{"formula": "AgCd₂GaSe₂S₂", "sg": "Fmm2, #42", "xc": "r2SCAN+rVV10", "energy of formation [eV/atom]": -0.7}
{"formula": "Sc₂NiSi₃(303̄1) surface", "sg": "P6/mmm, #191", "case": "non-spin-polarized", "xc": "r²SCAN", "surface energy [J/m2]": 1.5}